{"compound": "Sc2Zr3C5", "space_group": "R-3m", "system": "single copper impurity atom", "method": "r2SCAN meta-GGA", "enthalpy of solution of Cu [eV]": 0.97, "enthalpy of dissolution per Cu atom at saturation [eV]": 1.00, "volume change per Cu solute atom [Å^3]": 10.2, "ΔH_sol(saturation) − ΔH_sol(elemental reference) [eV]": 0.02}